Within DFT-PBEsol, LiPr₂Ir₂ in Immm is found to have a volume of 21 Å³ per atom.
Within r2SCAN+rVV10, a (011̄14)-oriented surface of Ba₃Sr₄O₇ in R3̄m (atoms: as cut) is found to have a semilocal ionisation energy of 4.21 eV and a semilocal electron affinity of 1.21 eV.
BiAl(BO₃)₂ in R3̄ was studied in the study of doping limits (r2SCAN, against HSE06's band edges), where its p-type doping limit above the valence-band top equals 0.92 eV and its n-type doping limit below the conduction-band bottom equals 1.95 eV.
Zr2Fe3Ir in R-3m was studied in DFT-r2SCAN, where its volume equals 16 Å³ per atom.